formula	space group	functional	energy of mixing from KAuCl2 and KAuI2 in the R-3m structure [meV/atom]
AuKICl	No. 8	MS-B86bl	6.477